First-principles data

SrPbTi2O6 (I-42m) by SevenNet-0 (machine-learned potential) => frequency of the highest optical mode at Γ in the computed cell 774.0 cm-1
ε-Au3In(100) surface, d_slab = 9.4 Å by DFT (PBEsol) => surface energy 0.86 J/m^2
MgBr2, 2D sheet by DFT (PBEsol) => VBM depth below vacuum 7.34 eV
TiSnS4 (Imma) by r2SCAN meta-GGA (remark: doubtful: it includes the strain energy of another functional's geometry) => formation energy -0.94 eV per atom